Formula & Space group & Functional & Result \\
\hline
Sr3Ca5Bi4 & P4mm & r²SCAN & volume 35.4 Å³/atom \\
tetragonal potassium tetrachloropalladate(II) & P4/mmm, no. 123 & r2SCAN+rVV10 & net magnetic moment 0.00 μB/atom \\